Computed values

crystal  symmetry  functional  DOS at the Fermi level [per eV per atom]
Hf₂AuZn₂  P4/mbm  DFT (r2SCAN)  0.47